{"formula": "AlAsO4", "sg": "No. 65", "xc": "r²SCAN", "electron band mass [m_e]": 0.33}